Ba2Al3GaSe8 (Pm); HSE06 (remark: doubtful: it includes the strain energy of another functional's geometry); mixing energy relative to BaGa$_{2}$Se$_{4}$ and BaAl$_{2}$Se$_{4}$ in the Cccm structure: 0.594 meV atom⁻¹